First-principles data

At the PET-OMat-S (machine-learned potential) level, ScMn3S4 (Pm-3m) (remark: not the ground state) shows a volume of 17 Å³ per atom. According to PBEsol, Zr3Ti2Sb3 (P63/mcm) has a density of states within about 0.4 eV of the Fermi level of 0.915 states/eV per atom. According to LDA, Ge_As (next to 2 As and 8 V) in V5As3 (C2/c) (1 in 12) (remark: doubtful: it includes the strain energy of another functional's geometry) has a substitution energy of -0.2 eV. According to BEEF-vdW, Ta_Sc (13-fold site) in Sc3Ge2 (R-3) (1 in 18) has a density of states within about 0.4 eV of the Fermi level of 0.749 states/eV per atom.